## β-Ga2O3(010), hydroxylated, terminal OH 5.8 nm⁻², bridging OH 5.8 nm⁻², reaction O-GaEt2* + O3 → O-GaEt(CH2CH2-OOOH)* (oxidant's insertion; following O-H* + GaEt3 → O-GaEt2* + C2H6; the grafted Ga is bonded to one O and one OH of the surface), 1.37 nm² surface cell
RPBE//r²SCAN+rVV10 results
remark: not checked against measurements
reaction energy from separated reactants to product: -1.21 eV
reaction energy ΔE, separated reactants → product, at the most favorable site found: -1.55 eV

## reaction Ru(cymene)(chd)* + O* → Ru(cyclo[C(C(CH3)2)CHCHC(CH3)CHCH])(chd)* + OH* on Ru(10-11), chd: 1,3-cyclohexadiene, cymene: p-cymene
RPBE//rev-vdW-DF2 results
remark: this method puts whole depositions too far uphill; an adsorbate's ring lies on the surface, and has nearly left its metal
energy of reaction with all species adsorbed separately: -1.71 eV

## amorphous-phase TiSi2O6, reaction Ti-O + NH3 → Ti-NH2 + H-O of one molecule with one Ti-O bond, single reaction site picked for a low TS: breaking bond 1.82 Å, first shell of attacked Ti 4 O, first shell of leaving O 2 Ti, angle at leaving atom 131°
r²SCAN on r²SCAN+rVV10 geometries results
remark: the same calculation in r2SCAN+rVV10 missed its lab check on reaction energies; a learned potential made the glass; other bonds change too; the search is unsure in glasses with a metal
net reaction energy E_rxn (reference: molecule in vacuum and empty glass matrix, negative values favorable): 0.02 eV

## dissociation step *CH2C → *CH2 + *C on the (0001) facet of Ti5Si3 terminated by both Si and Ti
optB88-vdW//rev-vdW-DF2 results
remark: not checked against measurements; the program warned about an electronic state; an adsorbed atom has sunk below the surface
energy of reaction with all species adsorbed separately: -2.59 eV

## formation of Mo(NH)Br3* and HBr* from Mo(HBr)(NH)Br3* on the Mo/N-terminated (001) facet of β-phase Mo2N
optB88-vdW//rev-vdW-DF2 results
remark: this method puts whole depositions too far uphill; the program warned about an electronic state
energy of reaction with all species adsorbed separately: -0.12 eV

## the reaction AlH(CH3)2* → AlH(CH3)* + CH3* on Al-terminated γ-TiAl(110) precovered with 17.5 F per nm², 1.37 nm² cell
rev-vdW-DF2 results
remark: this method puts whole depositions too far uphill; the surface itself rearranges; an adsorbed state may be short-lived; it may split as it lands; the layer rearranges into a lower form than its reference; the layer has a lower arrangement that the search missed; the search may have missed a lower arrangement of the layer; may include a further rebuilding of the surface
energy of reaction with all species adsorbed separately: -0.56 eV

## β-Si3N4(0001) with surface group densities of 6.0 nm⁻² for NH2 and 6.0 nm⁻² for NH, etch step (*N)2(*NH)SnF + HCl(g) → (*N)2SnClF···*NH2 (HCl adding across the Sn-N back bond (to *NH); Sn in place of the reacting Si atom), 1.50 nm² surface cell
rev-vdW-DF2//r²SCAN+rVV10 results
remark: not checked against measurements
product energy relative to the separated reactants: -1.22 eV

## reaction Rh(acac)(cod)* → Rh(cyclo[CCH2CH2CHCHCH2CH2CH])(acac)* + H* on Rh(100), acac: acetylacetonate, cod: 1,5-cyclooctadiene
rev-vdW-DF2 results
remark: this method puts whole depositions too far uphill
energy of reaction with all species adsorbed separately: -0.65 eV